## gaseous ReOF⁺, quartet, cation of: fluorooxorhenium
ωB97M-V//ωB97X-D3(BJ) results
remark: the doublet is spin-contaminated, so the true gap may differ much
electronic energy difference E(doublet) − E(quartet): 0.39 eV

## gaseous NI⁻, quartet, in loosely held pieces, anion of: nitrogen monoiodide
r2SCAN-D4//ωB97X-D3(BJ) results
electronic energy difference E(doublet) − E(quartet): 0.35 eV

## gaseous W(NH2)2⁺, quartet, cation of: diamidotungsten
PBE0-D3(BJ)//ωB97X-D3(BJ) results
remark: the doublet is spin-contaminated, so the true gap may differ much
electronic energy difference E(doublet) − E(quartet): 0.45 eV

## gaseous Mo(allyl)2⁻, quartet, anion of: bis(allyl)molybdenum
PBE0-D3(BJ)//ωB97X-D3(BJ) results
remark: a ground state's spin is unsure
electronic energy difference E(doublet) − E(quartet): 0.14 eV

## gaseous MoO(OEt), name: ethoxooxomolybdenum
B2GP-PLYP-D3(BJ)//ωB97X-D3(BJ) results
remark: the doublet is spin-contaminated, so the true gap may differ much
electronic energy difference E(doublet) − E(quartet): 0.55 eV

## gaseous OsBr3, name: osmium tribromide
PBE0-D3(BJ)//ωB97X-D3(BJ) results
remark: the doublet is spin-contaminated, so the true gap may differ much
electronic energy difference E(doublet) − E(quartet): 0.54 eV

## gaseous IrS, name: iridium monosulfide
PBE0-D3(BJ)//ωB97X-D3(BJ) results
remark: the doublet is spin-contaminated, so the true gap may differ much
electronic energy difference E(doublet) − E(quartet): 0.47 eV

## gaseous Nb(NEt2)2, name: bis(diethylamido)niobium
B2GP-PLYP-D3(BJ)//ωB97X-D3(BJ) results
remark: the doublet is spin-contaminated, so the true gap may differ much
electronic energy difference E(doublet) − E(quartet): 0.41 eV

## gaseous ReOBr⁺, quartet, cation of: bromooxorhenium
PBE0-D3(BJ)//ωB97X-D3(BJ) results
remark: the doublet is spin-contaminated, so the true gap may differ much
electronic energy difference E(doublet) − E(quartet): 0.42 eV

## gaseous Zr(MeCp)2⁻, quartet, anion of: bis(methylcyclopentadienyl)zirconium
r2SCAN-D4//ωB97X-D3(BJ) results
electronic energy difference E(doublet) − E(quartet): 0.37 eV

## gaseous TaBr⁺, quartet, cation of: tantalum monobromide
B2GP-PLYP-D3(BJ)//ωB97X-D3(BJ) results
remark: the doublet is spin-contaminated, so the true gap may differ much
electronic energy difference E(doublet) − E(quartet): 0.31 eV

## gaseous Os(OH)2⁻, quartet, anion of: dihydroxoosmium
B2GP-PLYP-D3(BJ)//ωB97X-D3(BJ) results
remark: the doublet is spin-contaminated, so the true gap may differ much
electronic energy difference E(doublet) − E(quartet): 0.48 eV